We ran r²SCAN on Ru substituting for Sc at the Σ3 (112)[1-10] symmetric tilt grain boundary in L12 Al3Sc (substituting on the most compressed Sc site, one solute atom per 1.64 nm²) (remark: not checked against measurements) and found that its segregation energy from a substitutional site in bulk Al3Sc (negative if bound) is -1.47 eV.